DFT results

## F6MgPb [#148]
AFQMC results
energy of cohesion: 4.019 eV/atom

## InSSbSe2 [#156]
AFQMC results
energy of cohesion: 3.204 eV/atom

## β-Br2Sr [#225]
AFQMC results
energy of cohesion: 3.922 eV/atom
experiment: Br2Sr (P4/n): cohesive energy 3.83 eV per atom (heats of formation)

## rock-salt BeO
AFQMC results
energy of cohesion: 5.668 eV/atom
experiment: BeO (hexagonal, P63mc): cohesive energy 6.0403 eV per atom (0 K)

## CaO2 [#15]
AFQMC results
energy of cohesion: 4.600 eV/atom

## delafossite AgAlO2 [R-3m]
AFQMC results
energy of cohesion: 5.186 eV/atom

## I2Li4O [#139]
AFQMC results
energy of cohesion: 3.383 eV/atom

## ClHSSr [#186]
AFQMC results
energy of cohesion: 3.787 eV/atom